First-principles data

According to optB88-vdW, AcLuO3 (space group Cm) (remark: doubtful: it includes the strain energy of another functional's geometry) has an Ac2O3–Lu2O3 mixing energy (P-3m1 endmembers as reference) of 86.09 meV atom⁻¹.